According to r2SCAN meta-GGA, Al-site Cu at the [001] symmetric tilt Σ5 (310) boundary in the L1₂ intermetallic Al$_{3}$Sc (one Al atom replaced by solute per 1.06 nm² of GB, 2.5 Å from the boundary plane) (remark: not checked against measurements) has a segregation energy relative to a substitutional site in bulk Al$_{3}$Sc (negative = favorable segregation) of -0.29 eV.

At the DFT (PBEsol) level, S substituting for Sc at the Al$_{3}$Sc(111)/N-terminated WC-type TaN(0001) coincidence interface (areal solute density 1/0.87 nm⁻², commensurate 1:4 surface cells, θ = 0°, ε(TaN) = -1.6%, -1.6%) (remark: not checked against measurements; an idealized interface, with no sites tried inside the TaN) shows an E$_{seg}$,min (from a substitutional site in bulk Al$_{3}$Sc, negative if bound) of -0.91 eV.